compound, system, theory, remark, base-10 logarithm of the Arrhenius A factor for reaction from the adsorbed precursor state in s⁻¹ at 250 °C, log10 of the rate constant from the adsorbed state in s⁻¹ at 250 °C
OH-terminated amorphous SiO2 (4.1 OH nm⁻²), "reaction [C11H19O2]* + HfCp(NMe2)3 → NMe2* + [C11H19O2]Hf(C5H5)(NMe2)2 (HfCp(NMe2)3 = (cyclopentadienyl)tris(dimethylamido)hafnium) at a full inhibitor layer of 2,2,6,6-tetramethyl-3,5-heptanedione (enol) (bound by Hthd + OH* → C11H19O2* + H2O; 1.4 per nm²), cell footprint 1.45 nm², gas pressure set to 10 Pa", transition-state theory on r2SCAN+rVV10, "not checked against measurements; from a constrained structure, not a true saddle; one patch of a glass that a learned potential made; the reference layer relaxed to a lower form; the slab has a lower form; with estimated vibrations", 9.6, -32.0